Calculated properties

crystal & space group & method & result \\
\hline
BaZrWN$_4$ & P2$_1$/m & HSE06 & calculated least direct gap 2.87 eV; calculated band gap with spin-orbit coupling 2.84 eV; calculated least direct gap with spin-orbit coupling 2.86 eV \\
RbCuBr$_6$ & P$\bar{1}$ & HSE06 & calculated least direct gap 0.94 eV; calculated band gap with spin-orbit coupling 0.66 eV \\
RbNa$_3$Cu$_2$As$_2$ & Pm & r2SCAN & calculated least direct gap 0.91 eV \\
C$_3$H$_7$O$_2$N & P$\bar{1}$ & HSE06 & calculated least direct gap 7.57 eV; calculated band gap with spin-orbit coupling 7.51 eV \\
GaVO$_4$ & Cmcm & HSE06 & calculated least direct gap 4.85 eV; calculated band gap with spin-orbit coupling 4.76 eV \\
BaMnBr$_4$ & I4$_1$/amd & HSE06 & calculated least direct gap 5.29 eV \\
Rb$_3$IO$_4$ & Imm2 & HSE06 & calculated least direct gap 3.57 eV; calculated band gap with spin-orbit coupling 3.56 eV; calculated least direct gap with spin-orbit coupling 3.56 eV \\
SrRh2O6 & P-31m & HSE06 & calculated least direct gap 1.13 eV \\